amorphous HfO2 on amorphous In2O3, added N atom (bonded to 2 O at 1.40 Å and 1 Hf at 2.05 Å; 0.8 Å into the amorphous In2O3 from the interface) at an O vacancy with added NH (charge +4; 1.3 Å into the amorphous In2O3 from the interface) in a stack / PBEsol ΔSCF on HSE06 geometries (remark: atoms' shifts narrowly missed their lab check; one small model of the interface; includes a wider rearrangement of the stack; atoms move off their sites; the passivant doesn't stay bonded at the defect) / energy of the N 1s core level below the valence band maximum (VBM) of amorphous In₂O₃, calibrated to a single measured line 399.24 eV
sapphire (alumina), Hf substitutional on Al (Hf_Al), charge 0, spin 1/2, about C3 symmetry, nucleus: Al with 6 O at 1.84 to 1.97 Å, 3.62 Å from the atom with the most spin, mean of 3 alike / PBEsol on HSE06 geometries / aluminum-27 nuclear quadrupole coupling eQV_zz/h 2.21 MHz / local spin population from Voronoi analysis 0.002 electrons
cubic trimolybdenum silicide (Mo₃Si) (Pm-3n), Si randomly substituted for Mo, mean over directions with stationary atoms, defect-to-lattice-site ratio 6.2:100, or 8% of the molybdenum positions / PBEsol + Kubo-Greenwood (remark: not checked against measurements) / residual electrical resistivity 75.3 μΩ·cm / ρ_res/c (c = defect concentration) 12 μΩ cm per % of sites
otherwise H-covered Si(110), reaction SiH2CH3* + H* → SiH2* + CH4(g) (elimination from an adsorbed fragment; the group's CH3 leaves with the other site's H) at two bonded surface atoms (Ge-SiH2CH3 and Ge-H), 1.25 nm² cell / HSE06-D3(BJ)//r2SCAN+rVV10 (remark: its k-points omit Γ, so the gap may be too wide; the path's product lies well above the lowest) / calculated electronic gap of the thin slab model with its surface states following the reaction and release of any volatile product 1.30 eV / slab HOMO energy vs. vacuum after reaction (any gas-phase product removed) -5.06 eV / lowest unoccupied orbital energy of the slab on the vacuum scale after the step, once any gaseous product has left -3.76 eV
alpha-quartz SiO2 (P3221), interstitial Pt, charge +1, spin 1/2, about C2 symmetry, nucleus: O with 2 Si at 1.61 to 1.63 Å, 2.67 Å from the atom with the most spin, mean of 2 alike / r2SCAN on HSE06 geometries (remark: in a test radical the isotropic part was over 25% off the all-electron value) / isotropic hyperfine parameter a for ¹⁷O -22.2 MHz / electron–nuclear dipolar coupling constant T for ¹⁷O (A∥ = A_iso + 2T) -3.33 MHz
In-Ga-Zn oxide (amorphous, 3:1:1 metal atomic ratio), O atom (neighbours Ga at 1.84 Å (which has 5 O), In at 2.08 Å (6 O), In at 2.14 Å (6 O)), defect-free, melt-quenched sample 1, broadened by 1 eV, energy scale aligned to the experimental peak of ZnO / r2SCAN with a full core hole (remark: not checked against measurements; a learned potential made the glass) / peak absorption cross section at the oxygen K edge (1st peak out of 2) 0.79 Mb / σ_abs at O K-edge peak 2 of 2 0.95 Mb
polar orthorhombic (Pca21) ZrO2 with In on 6.25% of the cation sites and compensating vacancies on 1.56% of the O sites, stress-free, one quasi-random Zr30In2O63 cell, single domain, axis 1 the long one and 3 along the polarization as counted from fluorite / LDA (remark: not checked against measurements) / piezoelectric modulus e33 -1.48 C/m² / piezoelectric modulus e31 -0.98 C/m² / piezoelectric modulus e32 -1.45 C/m² / piezoelectric modulus e15 -0.07 C/m² / piezoelectric modulus e24 0.75 C/m²
HfZrO4 (Pc), Sc on Hf's site, an ordered alloy, in its lowest form at each charge / HSE06 (remark: not checked against measurements) / minimum principal component of the elastic dipole tensor, charge state -1, Fermi level at the valence band maximum (positive for expansion) -1.3 eV / intermediate principal double-force moment of the defect (elastic dipole, positive = expansive), charge -1, Fermi level at the top of the valence band 2.2 eV / largest principal value of the elastic dipole tensor in charge state -1 with the Fermi level at the VBM (positive for lattice expansion) 2.8 eV
the gas-phase dissociative ionization e⁻ + RuO(OH)2 → Ru(OH)2 + O⁺ + 2 e⁻ / r2SCAN-D4//ωB97X-D3(BJ) (remark: not checked against measurements; a ground state's spin is unsure) / thermochemical onset at 0 K 18.84 eV
amorphous InGaZnO4 (cooled at 270 K/ps), H atom (neighbours In at 1.72 Å (which has 4 O); nearest O at 2.83 and 2.93 Å) at interstitial H (charge -1; as H on metal; nearest metals In at 1.7 Å, Zn at 3.0 Å, Ga at 3.2 Å, Zn at 3.4 Å and Zn at 3.5 Å) / LAK on r2SCAN geometries (remark: such values missed their lab check, which had only other elements; a learned potential made the glass; usually not the lowest form at this charge) / ²H quadrupole coupling constant C_Q 0.064 MHz / quadrupolar asymmetry parameter ηQ 0.02
shorted PbTiO₃ FeCAP (P4mm phase, (001) orientation) with SrO-terminated SrRuO₃(001) on both sides, 25 cation planes thick, ending in TiO2, cubic perovskite SrRuO3 strained to fit the film, abrupt single-domain model, planes counted from the interface that the polarization points away from / r2SCAN+rVV10 (remark: not checked against measurements) / mean net Bader charge on the cations of cation layer 19 2.31 e / mean net Bader charge on the cations of cation layer 20 1.44 e / mean net Bader charge on the cations of cation layer 21 2.31 e / mean net Bader charge on the cations of cation layer 22 1.43 e / mean net Bader charge on the cations of cation layer 23 2.30 e / mean net Bader charge on the cations of cation layer 24 1.43 e
gas-phase reaction ZrCpCl3 → ZrCl3 + Cp / a collision-limit estimate on PBE0-D3(BJ) (remark: not checked against measurements) / log10(k∞,max/s⁻¹) at 200 °C -24.2 / log10(k∞,max/s⁻¹) at 300 °C -16.4 / log10(k∞,max/s⁻¹) at 400 °C -10.9
amorphous ternary oxide containing indium and zinc in a mole ratio of 1 to 3, Zn atom (bonded to 4 O; 3.67 Å from the defect) at an O vacancy holding one H (charge +1; as H on metal; the missing O was bonded to 1 In and 3 Zn; nearest metals Zn at 1.7 Å, In at 2.1 Å, Zn at 2.2 Å, Zn at 2.5 Å and Zn at 3.1 Å) / LAK on r2SCAN geometries (remark: such values missed their lab check; a learned potential made the glass) / C_Q(⁶⁷Zn) 24.4 MHz
amorphous Ga-Zn oxide (Ga:Zn = 5:1), O atom (bonded to 4 Ga; 3.31 Å from the defect) at interstitial H (charge -1; as a hydroxyl; nearest metals Ga at 2.3 Å, Ga at 2.4 Å, Ga at 2.4 Å, Ga at 2.9 Å and Ga at 3.0 Å) / LAK on r2SCAN geometries (remark: such values missed their lab check; a learned potential made the glass; metals trap two of the electrons, and in HSE06 such forms are almost never as stable as charge +1; the sign means little, as η is near 1) / oxygen-17 quadrupolar coupling C_Q 2.65 MHz
hexagonal lanthanum oxide (P-3m1), Sc substitutional on La (Sc_La), most favourable atomic arrangement for each defect charge / HSE06 (remark: the supercell may bias an open shell's anisotropy; unreliable, as a carrier is only weakly bound; not checked against measurements) / minimum principal component of the elastic dipole tensor, charge state -1, Fermi level at the valence band maximum (positive for expansion) -3.7 eV / intermediate principal double-force moment of the defect (elastic dipole, positive = expansive), charge -1, Fermi level at the top of the valence band -2.5 eV / largest principal value of the elastic dipole tensor in charge state -1 with the Fermi level at the VBM (positive for lattice expansion) -0.7 eV
amorphous In-Ga-Zn oxide (In:Ga:Zn = 2:2:1), O atom (of a hydroxyl; neighbours Ga at 1.86 Å (which has 4 O), In at 2.31 Å (6 O), Zn at 2.39 Å (5 O); H at 0.973 Å; 0.97 Å from the defect) at interstitial H (charge +1; as a hydroxyl; nearest metals Ga at 2.4 Å, In at 2.5 Å, Zn at 2.8 Å, Ga at 2.9 Å and In at 3.4 Å) / LAK with a full core hole on r2SCAN geometries (remark: such values missed their lab check; a learned potential made the glass) / O K-edge onset energy relative to that of the same atom in the defect-free cell 1.99 eV / O K-edge absorption centroid shift relative to the same atom without the defect 0.82 eV
Ca adatom on free-standing graphene with a divacancy / r2SCAN+rVV10 (remark: not checked against measurements) / barrier to cross the sheet from its landing position 3.12 eV
zincblende boron phosphide, As substitutional on B (As_B), net charge: +1, unpaired electrons: 1 / r²SCAN / As off-centering distance d_off 0.02 Å
gas-phase ion-pair formation e⁻ + CoCp(OH2) → CoCp⁻ + H2O⁺ + e⁻ / B2GP-PLYP-D3(BJ)//ωB97X-D3(BJ) (remark: not checked against measurements; a structure keeps a stray imaginary mode) / thermochemical onset at 0 K 12.56 eV
the gas-phase dissociative electron attachment e⁻ + Zr(O)H → ZrO + H⁻ / B2GP-PLYP-D3(BJ)//ωB97X-D3(BJ) (remark: not checked against measurements; a ground state's spin is unsure) / thermochemical onset at 0 K 2.19 eV
bare Si(001) slab with the (2×1) reconstruction, band of the antisymmetric Si-H stretch of SiH2 bonded to two Si (one mode per cell) at the reacting site after the step SiH2(g) → SiH2* (at the two atoms of one dimer (bare Si and bare Si)), in-plane cell area of 2.4 nm² / PBEsol (remark: the product may have lower forms) / d_avg of the bonds involved in the stretching mode 1.499 Å
SiH₃Cl/Mo(110) adsorption system / r2SCAN+rVV10//rev-vdW-DF2 (remark: the same calculation in rev-vdW-DF2 missed its lab check; some starts fell apart, so it may be short-lived) / binding energy to the surface (negative if bound) -2.84 eV / ΔEf (vs. SiH₄(g), HCl(g), H₂(g)) -3.63 eV
beta-Ga2O3 (C2/m), interstitial H, charge +1, Cs symmetry, local vibrational mode: the highest of 3, mainly a stretch of O-H / r²SCAN (remark: rough, as the stretch pulls hard on its neighbours) / harmonic frequency shift on replacing the defect's hydrogen with deuterium -529.1 cm-1 / ratio of harmonic wavenumbers before and after replacing the H atom in the defect with deuterium 1.351 / ¹⁶O → ¹⁸O isotope shift of the harmonic frequency for an O atom 1.06 Å from the defect H atom -9.0 cm-1
bare Ru(0001), reaction Hf(NMe2)4 → C8H23HfN4* + H* (by C-H scission; Hf(NMe2)4 = tetrakis(dimethylamido)hafnium) at a full inhibitor layer of pivalic acid (bound by tBuCOOH → C5H9O2* + ½ H2; 3.8 per nm²), less one molecule per cell,, 1.57 nm² cell / optB88-vdW//r2SCAN+rVV10 (remark: not checked against measurements; the inhibitors move aside, over an unknown barrier) / apparent activation energy relative to the separated reactants -0.41 eV / energy barrier with respect to the adsorbed state 0.86 eV / ΔETS, inhibited minus uninhibited surface, each at its best site 2.32 eV / reaction energy to the adsorbed products, relative to the separated reactants -0.62 eV